At the r²SCAN+rVV10 level, TeSe5 (C2) shows a rms displacement along one axis at 298 K (Te) of 0.127 Å and a rms displacement along one axis at 298 K (Se) of 0.136 Å.
At the r²SCAN+rVV10 level, Br₆K₄Mg (R3̄c) shows a rms displacement along one axis at 298 K (K) of 0.169 Å, a rms displacement along one axis at 298 K (Mg) of 0.130 Å and a rms displacement along one axis at 298 K (Br) of 0.148 Å.
According to r²SCAN+rVV10, OPSbSr₄ (I4mm) has a rms displacement along one axis at 298 K (Sr) of 0.118 Å, a rms displacement along one axis at 298 K (Sb) of 0.095 Å, a rms displacement along one axis at 298 K (P) of 0.106 Å and a rms displacement along one axis at 298 K (O) of 0.096 Å.
According to r²SCAN+rVV10, Ba₂Cd₂O₂SeTe (P3m1) has a rms displacement along one axis at 298 K (Ba) of 0.107 Å, a rms displacement along one axis at 298 K (Cd) of 0.124 Å, a rms displacement along one axis at 298 K (O) of 0.114 Å, a rms displacement along one axis at 298 K (Te) of 0.117 Å and a rms displacement along one axis at 298 K (Se) of 0.110 Å.